Computed values

compound	symmetry	system	functional	shortest Br-Ru distance [Å]	shortest Br-Si distance [Å]
RuSi	Pm-3m, #221	point defect Br<sub>i</sub>, another low site, Br takes a site of Si and pushes that atom out, Br next to 8 Ru and 7 Si, host Si displaced off the lattice sites, 0.13 Å from the nearest ideal Si site	r2SCAN	2.62	2.87